Computed values

We ran DFT-r2SCAN on the Mg-Hf-Pd compound MgHf2Pd2 (P4/mbm, tetragonal) and found that its real part of the dielectric constant at a wavelength of 633 nm is -0.34 and its optical dielectric constant (imaginary part, 633 nm) is 18.
We ran DFT-r2SCAN on the Pd-Cu-Ag compound Pd3CuAg2 (P-3m1, trigonal) and found that its real part of the dielectric constant at a wavelength of 633 nm is -7.6 and its optical dielectric constant (imaginary part, 633 nm) is 17.
We ran DFT-r2SCAN on BaPtGe (barium platinum germanide) (P2_13, cubic) and found that its real part of the dielectric constant at a wavelength of 633 nm is 5.4 and its optical dielectric constant (imaginary part, 633 nm) is 13.
We ran DFT-r2SCAN on ZrNb5C4 (zirconium niobium carbide) (C2/m, monoclinic) and found that its real part of the dielectric constant at a wavelength of 633 nm is 3.6 and its optical dielectric constant (imaginary part, 633 nm) is 21.
When the Pt-Ag compound PtAg6 (R-3m, rhombohedral) is calculated with DFT-r2SCAN, the real part of the dielectric constant at a wavelength of 633 nm is -12 and the optical dielectric constant (imaginary part, 633 nm) is 9.0.
When the Mg-Cu-Au compound MgCu3Au4 (Pmma, orthorhombic) is calculated with DFT-r2SCAN, the real part of the dielectric constant at a wavelength of 633 nm is -13 and the optical dielectric constant (imaginary part, 633 nm) is 7.7.
We ran DFT-r2SCAN on the Ni-Pt-Ag compound Ni2Pt3Ag (P4/mmm, tetragonal) and found that its real part of the dielectric constant at a wavelength of 633 nm is -13 and its optical dielectric constant (imaginary part, 633 nm) is 22.
When the La-Au-In compound LaAu2In3 (C2/m, monoclinic) is calculated with DFT-r2SCAN, the real part of the dielectric constant at a wavelength of 633 nm is -11 and the optical dielectric constant (imaginary part, 633 nm) is 25.
When the Y-Ir-Cu compound Y4Ir3Cu (P4/mmm, tetragonal) is calculated with DFT-r2SCAN, the real part of the dielectric constant at a wavelength of 633 nm is -4.7 and the optical dielectric constant (imaginary part, 633 nm) is 9.8.
When the Ca-Au-Zn compound Ca2Au2Zn3 (C2/m, monoclinic) is calculated with DFT-r2SCAN, the real part of the dielectric constant at a wavelength of 633 nm is -12 and the optical dielectric constant (imaginary part, 633 nm) is 14.
When the Li-Pt-Be compound LiPtBe4 (F-43m, cubic) is calculated with DFT-r2SCAN, the real part of the dielectric constant at a wavelength of 633 nm is 1.4 and the optical dielectric constant (imaginary part, 633 nm) is 7.5.
When the Au-Zn compound Au5Zn (Cmmm, orthorhombic) is calculated with DFT-r2SCAN, the real part of the dielectric constant at a wavelength of 633 nm is -14 and the optical dielectric constant (imaginary part, 633 nm) is 5.7.
When the Li-Zr-Ir compound LiZr3Ir4 (I4/mmm, tetragonal) is calculated with DFT-r2SCAN, the real part of the dielectric constant at a wavelength of 633 nm is -1.1 and the optical dielectric constant (imaginary part, 633 nm) is 20.
When the Mg-Cu-Au compound Mg2CuAu9 (P4/mmm, tetragonal) is calculated with DFT-r2SCAN, the real part of the dielectric constant at a wavelength of 633 nm is -11 and the optical dielectric constant (imaginary part, 633 nm) is 4.0.
When the Nb-Rh-Sn compound Nb6RhSn (Pm-3, cubic) is calculated with DFT-r2SCAN, the real part of the dielectric constant at a wavelength of 633 nm is -8.8 and the optical dielectric constant (imaginary part, 633 nm) is 33.
When Cr2O3F (Imma, orthorhombic) is calculated with r2SCAN+U, the real part of the dielectric constant at a wavelength of 633 nm is 3.2 and the optical dielectric constant (imaginary part, 633 nm) is 1.6.